Computed values

Crystal  Symmetry  Method  Result
monoclinic Rb2TlYCl6  P21/c  r2SCAN shifted to the HSE06 gap with spin–orbit coupling  refractive index at 589 nm (at 28° from a) 1.75; refractive index at 589 nm (at 61° from c) 1.76; refractive index at 589 nm (along b) 1.77
tetragonal Sr8As5Br  I-4  r2SCAN+rVV10 shifted to the HSE06 gap  refractive index at 589 nm (across c) 3.33; refractive index at 589 nm (along c) 3.52